{"formula": "C2CoPr", "sg": "Cc", "xc": "r²SCAN", "remark": "4f moments left out; the magnetic order is undecided", "largest atomic moment [μB]": 0.27, "magnetisation [T]": 0.00, "size of the spin polarisation at Fermi level [%]": 0.00, "lead of parallel spins over the best other order [meV per magnetic atom]": -2}
{"formula": "ordered Hf0.8Zr0.2N(310) surface", "sg": "I4/m", "xc": "r²SCAN", "work function [eV]": 2.15}
{"formula": "alpha-bismuth sesquioxide", "sg": "P21/c", "xc": "r²SCAN", "formation energy [eV/atom]": -1.28, "lab value": "formation enthalpy = -1.19 eV/atom"}
{"formula": "GeTi2Zr", "sg": "P42/n", "xc": "r2SCAN+rVV10", "formation energy [eV/atom]": -0.52}
{"formula": "MgIn2N2", "sg": "R-3m", "xc": "r2SCAN+rVV10", "density [g/cm³]": 6.50, "energy above competing phases [meV/atom]": 0, "cohesive energy [eV/atom]": 3.74}
{"formula": "AsInSe3", "sg": "R3m", "xc": "HSE06", "calculated least direct gap [eV]": 1.30}
{"formula": "ordered Mg0.4375Hg0.0625Cd0.5Te0.5Se0.5", "sg": "P1", "xc": "r²SCAN", "electronic permittivity by r2SCAN": 6.03}
{"formula": "stannite Cu2ZnSiS4", "sg": "I-42m", "xc": "HSE06", "calculated least direct gap [eV]": 2.55, "lab value": "Cu2ZnSiS4 (wurtz-stannite, Pmn21): smallest direct gap = 3.32 eV (300 K)"}
{"formula": "BaCu2Sb2", "sg": "P4/nmm", "xc": "r2SCAN+rVV10", "density [g/cm³]": 7.27, "energy above competing phases [meV/atom]": -15, "cohesive energy [eV/atom]": 3.77, "states at Fermi level [per eV per atom]": 0.31}
{"formula": "Ba2O5Te", "sg": "P-1", "case": "no spin", "xc": "r2SCANh", "formation energy [eV/atom]": -2.26}
{"formula": "LiCuAl2O4", "sg": "I-4", "xc": "HSE06", "calculated least direct gap [eV]": 3.13}
{"formula": "A15 Mo3Si", "sg": "Pm-3n", "case": "(110) surface", "xc": "r2SCAN+rVV10", "surface energy [J/m2]": 3.10}
{"formula": "BaRh", "sg": "P-3m1", "xc": "r²SCAN", "density [g/cm³]": 5.18, "energy above competing phases [meV/atom]": 93, "cohesive energy [eV/atom]": 3.87, "states at Fermi level [per eV per atom]": 1.06}
{"formula": "KLa4Se5", "sg": "C2/m", "xc": "r²SCAN", "volume [Å³/atom]": 29.4}
{"formula": "neptunium disilicide", "sg": "I41/amd", "xc": "r²SCAN", "magnetic moment [μB/atom]": 0.00}
{"formula": "Al5HfTi2(114) surface", "sg": "I4/mmm", "xc": "r²SCAN", "adsorption energy of F by r2SCAN [eV]": -2.497}